Simulation summary

IGZO (InGaZnO₄) in P2/m, no. 10, Hᵢ-Al_Ga, Ga and Zn ordered in rows, charge +1, C1 but nearly Cs symmetry, local vibrational mode: the 3rd highest of 4; r²SCAN (remark: its lab check passed, but had no case like this; may lie within the host's longitudinal optical band); H→D isotope shift of the defect's harmonic vibrational frequency: -2.5 1/cm; H/D wavenumber ratio in the harmonic approximation on deuteration of the defect: 1.003